DFT results

With PBEsol on rescaled r2SCAN geometries, we obtain for a free-standing wire, 0.96 nm across and running along [0001], of MoP (P-6m2, #187) (16-atom Mo8P8 repeat unit) (remark: not checked against measurements) an energy per atom relative to the bulk crystal at 0 K of 0.926 eV per atom and an effective surface energy γ_eff at 0 K (excess energy per nominal area) of 2.51 J m⁻².

With RPBE on rescaled r2SCAN geometries, we obtain for a freestanding 0.63-nm-thick (001)-oriented thin film of IrSi (Pnma, #62) (8-atomic-layer slab, Si-terminated on both sides, unrelaxed spacing of 0.89 Å to the subsurface Ir layer) (remark: not checked against measurements) an energy per atom relative to the bulk crystal at 0 K of 0.547 eV per atom and an effective surface energy γ_eff at 0 K (excess energy per nominal area) of 1.90 J m⁻².

Calculations on a free-standing wire, 1.06 nm across and running along [0001], of WC (P-6m2, #187) (24-atom W12C12 repeat unit) with RPBE on rescaled r2SCAN geometries (remark: not checked against measurements) yield an energy per atom relative to the bulk crystal at 0 K of 0.780 eV per atom and an effective surface energy γ_eff at 0 K (excess energy per nominal area) of 3.13 J m⁻².

Calculations on a free-standing 0.48 nm diameter [0001] nanowire of VSi2 (P6222) (9 atoms per repeat, as V3Si6) with r2SCAN (remark: not checked against measurements; partly reconstructed from the ideal cut; magnetic here, unlike the bulk, perhaps spuriously) yield an energy per atom relative to the bulk crystal at 0 K of 1.353 eV per atom and an effective surface energy γ_eff at 0 K (excess energy per nominal area) of 2.06 J m⁻².

Calculations on a freestanding 1.07-nm-thick (001)-oriented thin film of Al3Ti (I4/mmm, #139) (D022 structure, 5 atomic layers, both faces Al-terminated) with PBEsol on rescaled r2SCAN geometries (remark: not checked against measurements) yield an excess energy with respect to bulk at 0 K with metallic aluminum as the reference for surplus atoms of 0.253 eV per atom and a surface energy per nominal area at 0 K (excess atoms referenced to Al metal) of 1.39 J m⁻².

With r2SCAN, we obtain for a free-standing wire, 1.04 nm across and running along [110], of Mo (Im-3m, #229) (24-atom repeat unit) (remark: not checked against measurements; magnetic here, unlike the bulk, perhaps spuriously) an energy per atom relative to the bulk crystal at 0 K of 1.245 eV per atom and an effective surface energy γ_eff at 0 K (excess energy per nominal area) of 3.30 J m⁻².

Calculations on a free-standing 0.44 nm diameter [110] nanowire of RhSi (P213) (8 atoms per repeat, as Rh4Si4) with r2SCAN (remark: not checked against measurements; partly reconstructed from the ideal cut) yield an energy per atom relative to the bulk crystal at 0 K of 1.459 eV per atom and an effective surface energy γ_eff at 0 K (excess energy per nominal area) of 2.02 J m⁻².

Calculations on a free-standing 1.11 nm thick (110) film of Pt (Fm-3m) (8 atomic layers) with RPBE on rescaled PBEsol geometries (remark: not checked against measurements) yield an energy per atom relative to the bulk crystal at 0 K of 0.286 eV per atom and an effective surface energy γ_eff at 0 K (excess energy per nominal area) of 1.63 J m⁻².

Calculations on a freestanding 0.62-nm-thick (111)-oriented thin film of Cu (Fm-3m, #225) (number of atomic layers N = 3) with r2SCAN (remark: not checked against measurements) yield an energy per atom relative to the bulk crystal at 0 K of 0.355 eV per atom and an effective surface energy γ_eff at 0 K (excess energy per nominal area) of 1.54 J m⁻².

With PBEsol on rescaled r2SCAN geometries, we obtain for a freestanding 3.06-nm-thick (111)-oriented thin film of TiN (Fm-3m, #225) (atomic layers: 25, termination: Ti on both faces) (remark: not checked against measurements) an excess energy with respect to bulk at 0 K with metallic titanium as the reference for surplus atoms of 0.070 eV per atom and a surface energy per nominal area at 0 K (excess atoms referenced to Ti metal) of 1.83 J m⁻².

With PBEsol on rescaled r2SCAN geometries, we obtain for a freestanding 0.34-nm-thick (110)-oriented thin film of PtAl (P213, #198) (6 atomic layers, Al termination on both faces, as-cut d12 = 0.65 Å to the mixed Al/Pt subsurface layer) (remark: not checked against measurements) an energy per atom relative to the bulk crystal at 0 K of 0.981 eV per atom and an effective surface energy γ_eff at 0 K (excess energy per nominal area) of 1.88 J m⁻².

With RPBE on rescaled r2SCAN geometries, we obtain for a free-standing wire, 1.52 nm across and running along [110], of RhAl (Pm-3m, #221) (58-atom Al29Rh29 repeat unit) (remark: not checked against measurements) an energy per atom relative to the bulk crystal at 0 K of 0.461 eV per atom and an effective surface energy γ_eff at 0 K (excess energy per nominal area) of 2.07 J m⁻².

Calculations on a free-standing 1.26 nm diameter [110] nanowire of MoSi2 (I4/mmm) (42 atoms per repeat, as Mo14Si28) with r2SCAN (remark: not checked against measurements; magnetic here, unlike the bulk, perhaps spuriously) yield an energy per atom relative to the bulk crystal at 0 K of 0.647 eV per atom and an effective surface energy γ_eff at 0 K (excess energy per nominal area) of 2.44 J m⁻².

Calculations on a freestanding 1.33-nm-thick (100)-oriented thin film of Rh (Fm-3m, #225) (number of atomic layers N = 7) with RPBE on rescaled r2SCAN geometries (remark: not checked against measurements) yield an energy per atom relative to the bulk crystal at 0 K of 0.278 eV per atom and an effective surface energy γ_eff at 0 K (excess energy per nominal area) of 2.10 J m⁻².

With RPBE on rescaled r2SCAN geometries, we obtain for a free-standing wire, 0.85 nm across and running along [111], of NiAl (Pm-3m, #221) (24-atom Al12Ni12 repeat unit) (remark: not checked against measurements) an energy per atom relative to the bulk crystal at 0 K of 0.619 eV per atom and an effective surface energy γ_eff at 0 K (excess energy per nominal area) of 1.73 J m⁻².

Calculations on a free-standing 3.13 nm thick (100) film of RuAl (Pm-3m) (21 atomic layers, both faces Al-terminated) with PBEsol on rescaled r2SCAN geometries (remark: not checked against measurements) yield an excess energy with respect to bulk at 0 K with metallic aluminum as the reference for surplus atoms of 0.043 eV per atom and a surface energy per nominal area at 0 K (excess atoms referenced to Al metal) of 0.82 J m⁻².